Calculated properties

## dried amorphous SiO2, with strained, exposed Si and 1.4 free OH per nm², surface O atom (bonded to Si, and to In of the adsorbate; 0.8 Å below the adsorbate-free surface's top heavy atom) beside reacted InMe3 (split into C2H6In (on O) and CH3 (on Si)), coverage 0.69 per nm²
PBEsol ΔSCF on r2SCAN+rVV10 geometries results
remark: its lab check passed, but had no case like this; one small patch, and a learned potential made the glass; the surface is metastable, as it has a lower form; other products may be lower
EB(O 1s) (adsorbate-free surface E_vac = 0, calibrated to one experimental line): 536.14 eV
O 1s chemical shift referenced to the substrate's own O 1s line: -2.04 eV